## tetragonal Ba2Eu2SbAsO (I4mm)
r2SCAN+rVV10 results
magnetization: 0.78 T
spin polarization ratio at the Fermi level: 66 %

## orthorhombic CuPt3O6 (Cmmm)
r2SCAN results
magnetization: 0.091 T
spin polarization ratio at the Fermi level: -45 %

## CuNiMnTe3 (P21/m)
r2SCAN+rVV10 results
magnetization: 0.25 T
spin polarization ratio at the Fermi level: 28 %

## orthorhombic YCr5Fe7 (Imm2)
r2SCAN results
magnetization: 0.86 T
spin polarization ratio at the Fermi level: -21 %

## monoclinic Cs2KSnF8 (P2/m)
r2SCAN results
magnetization: 0.046 T

## rhombohedral KAmS2 (R-3m)
r2SCAN+rVV10 results
magnetization: 0.66 T
spin polarization ratio at the Fermi level: 100 %

## triclinic Ag3Ru(NH3)6(CN)6·2H2O (P-1)
r2SCAN+rVV10 results
magnetization: 0.025 T

## L21 Cu2MnAl
r2SCAN results
magnetization: 0.86 T
spin polarization ratio at the Fermi level: -9 %
lab value: saturation magnetisation 0.912 T (low temperature, T to 0 K)

## Mn3Te8 (R-3)
r2SCAN+rVV10 results
magnetization: 0.49 T
spin polarization ratio at the Fermi level: 100 %

## cubic BaMg3Cu (Pm-3m)
r2SCAN results
magnetization: 0.076 T
spin polarization ratio at the Fermi level: 35 %

## Ni2Fe3Ti(PO4)6 (R3)
r2SCAN+U results
magnetization: 0.50 T
spin polarization ratio at the Fermi level: 50 %

## Sr8Cu4Mn6O15S4 (C2/m)
r2SCAN results
magnetization: 0.16 T
spin polarization ratio at the Fermi level: 49 %

## trigonal RbKPuF6 (P-31c)
r2SCAN+U results
magnetization: 0.24 T

## GeMoO4 (I41md)
r2SCAN+U results
magnetization: 0.37 T

## monoclinic GdRhBr6 (C2)
r2SCAN+rVV10 results
magnetization: 0.34 T

## Rh6PdPt5 (Immm)
r2SCAN results
magnetization: 0.14 T
spin polarization ratio at the Fermi level: 5 %

## triclinic Na17Ba14CaN6 (P-1)
r2SCAN results
magnetization: 0.010 T
spin polarization ratio at the Fermi level: 1 %

## monoclinic RuRhPt6 (C2/m)
r2SCAN results
magnetization: 0.27 T
spin polarization ratio at the Fermi level: 29 %

## orthorhombic EuTa6O16 (Amm2)
r2SCAN results
magnetization: 0.27 T
spin polarization ratio at the Fermi level: 67 %

## NaBiVCl6 (P-31c)
r2SCAN+U+rVV10 results
magnetization: 0.15 T

## trigonal ZnMnF6 (P-31c)
r2SCAN+U results
magnetization: 0.38 T
lab value: ZnMnF6 (phase not stated): saturation moment per atom 0.359 μB (4.2 K)

## triclinic TlIn2TiI6 (P1)
r2SCAN+U+rVV10 results
magnetization: 0.028 T

## SrMg2IrGa (P4/mmm)
r2SCAN results
magnetization: 0.026 T
spin polarization ratio at the Fermi level: 56 %

## Ni5Cu (P4/mmm)
r2SCAN results
magnetization: 0.63 T
spin polarization ratio at the Fermi level: -73 %

## tetragonal EuMo2Ge2N (P4/mmm)
r2SCAN results
magnetization: 0.76 T
spin polarization ratio at the Fermi level: 23 %

## trigonal Ba3MnTi2O8 (P-3m1)
r2SCAN+U results
magnetization: 0.26 T

## hexagonal CeIr3B2 (P6/mmm)
r2SCAN results
magnetization: 0.12 T
spin polarization ratio at the Fermi level: 14 %

## rhombohedral Sc2Fe3Ru (R-3m)
r2SCAN results
magnetization: 0.79 T
spin polarization ratio at the Fermi level: 37 %

## monoclinic K2Cr2VS6 (C2/m)
r2SCAN results
magnetization: 0.34 T

## monoclinic NiNbO4 (P2/c)
r2SCAN+U results
magnetization: 0.19 T

## triclinic NaNpO2(AsO4) (P-1)
r2SCAN+U results
magnetization: 0.082 T

## orthorhombic Mn2Co3Zn3 (Pmmm)
r2SCAN results
magnetization: 1.36 T
spin polarization ratio at the Fermi level: -9 %